Formula; Symmetry; Method; Theoretical band gap [eV]
B8 O23 Po1 Sb8 Sr24; Amm2; DFT-r2SCAN; 2.21